the InGaAl2Sb4(11-20) surface [R3m, no. 160] (6.6 Å slab) was studied in GGA-PBE (remark: doubtful: it includes the strain energy of another functional's geometry), where its E_surf equals 0.46 J/m^2.
the ordered ZnS0.5Se0.5(11-20) surface [R3m, no. 160] (7.8 Å slab) was studied in Stillinger-Weber (force field), where its E_surf equals 1.04 J/m^2.
Within PET-MAD-S 1.6 (machine-learned potential), the (100) surface of GaSb [I-4m2] (10.9 Å film) is found to have an E_surf of 0.35 J/m^2.
the rutile SnO2(001) surface [P42/mnm, no. 136] (8.0 Å slab) was studied in SCAN (remark: doubtful: it includes the strain energy of another functional's geometry), where its E_surf equals 2.27 J/m^2.
Within GGA-PBEsol, the Ga2AlSb3(010) surface [Imm2, no. 44] (19.5 Å slab) is found to have an E_surf of 0.55 J/m^2.
the Mn2Fe2Co(100) surface [C2/m, no. 12] (17.2 Å slab) was studied in RPBE (remark: doubtful: it includes the strain energy of another functional's geometry), where its E_surf equals 2.53 J/m^2.
Within r2SCAN meta-GGA, the TaMoC2(11-20) surface [P-6m2, no. 187] (5.9 Å slab) is found to have an E_surf of 3.11 J/m^2.
Within SCAN, the TaNb2C3(001) surface [I4/mmm, no. 139] (6.7 Å slab) (remark: doubtful: it includes the strain energy of another functional's geometry) is found to have an E_surf of 1.62 J/m^2.
The (110) surface of rutile HfO2 [P42/mnm] (3.5 Å film) was studied in GGA-PBE, where its E_surf equals 1.97 J/m^2.
The (100) surface of C54 TiSi2 [Fddd] (5.9 Å film) was studied in PET-OMAD-S (machine-learned potential), where its E_surf equals 2.29 J/m^2.
The (11-20) surface of RbLi4La [P6/mmm] (7.8 Å film) was studied in PW91 (remark: doubtful: it includes the strain energy of another functional's geometry), where its E_surf equals 0.27 J/m^2.
Within PET-OMAD-S (machine-learned potential), the TaWMo(110) surface [I4mm, no. 107] (9.0 Å slab) is found to have an E_surf of 3.12 J/m^2.
Within GGA-PBE, the Ta2TiC3(10-10) surface [P-3m1, no. 164] (5.4 Å slab) (remark: doubtful: it includes the strain energy of another functional's geometry) is found to have an E_surf of 3.79 J/m^2.
Within MACE-MPA-0 (machine-learned potential), the beta-Sb2O3(001) surface (5.4 Å slab) is found to have an E_surf of 0.57 J/m^2.
A (0001)-oriented surface of corundum (Al2O3) (6.5 Å slab) was studied in r2SCAN meta-GGA (remark: doubtful: it includes the strain energy of another functional's geometry), where its E_surf equals 1.78 J/m^2. When Al2O3 (R-3c) is measured, the mean surface energy is 1 J/m² (from equilibrium with liquid nickel, sessile drop).
Within LDA (VWN), the TaWMo2(110) surface [Fm-3m, no. 225] (9.0 Å slab) (remark: doubtful: it includes the strain energy of another functional's geometry) is found to have an E_surf of 3.31 J/m^2.